DFT results

HSE06 predicts that the (10-10) surface of CoAl5 (space group P-3m1) (7.3 Å film) has a calculated electronic band gap of 0.0 eV.
HSE06 gives HoTl3 (space group Pm-3m) a calculated electronic band gap of 0.0 eV.
HSE06 gives PdCuZnAl (space group P4mm) a calculated electronic band gap of 0.0 eV.
r2SCAN gives Nb4MnFe5Al2 (space group Amm2, #38) a calculated electronic band gap of 0.0 eV.